Calculations on Al2 Bi3 Ga3 Sb2 (C2) (biaxially strained by +2.4% in the (001) plane) with DFT-r2SCAN yield a maximum first-shell Ga–neighbour separation r$_{max}$ of 2.780 angstrom and a relative change in the (001) interplanar spacing of -1.755 %.